Crystal  Functional  Remark  Result
gas-phase reaction Ti(NHMe)(OMe)3 → Ti(OMe)3 + NHMe  a collision-limit estimate on r2SCAN-D4//PBE0-D3(BJ)  not checked against measurements  log10(k∞,max/s⁻¹) at 200 °C -15.3; log10(k∞,max/s⁻¹) at 300 °C -9.3; log10(k∞,max/s⁻¹) at 400 °C -5.0
gas-phase reaction SiF3(OAc) → SiF3 + OAc  a collision-limit estimate on CCSD(T)//PBE0-D3(BJ)  not checked against measurements; the program warned about an electronic state  log10(k∞,max/s⁻¹) at 200 °C -39.2; log10(k∞,max/s⁻¹) at 300 °C -29.0; log10(k∞,max/s⁻¹) at 400 °C -21.9
gas-phase reaction In(allyl)Cl2 → InCl2 + allyl  a collision-limit estimate on CCSD(T)//PBE0-D3(BJ)  not checked against measurements; the program warned about an electronic state  log10(k∞,max/s⁻¹) at 300 °C 0.3
gas-phase reaction Sc(C5Me5)3 → Sc(C5Me5)2 + C5Me5  a collision-limit estimate on ωB97M(2)//PBE0-D3(BJ)  not checked against measurements  log10(k∞,max/s⁻¹) at 200 °C 5.2; log10(k∞,max/s⁻¹) at 300 °C 8.2; log10(k∞,max/s⁻¹) at 400 °C 10.3